Y11Mg9Ni4 [Cmmm]
functional: DFT (r2SCAN)
remark: the magnetic order is undecided
magnetization M: 0.0 μ_B/atom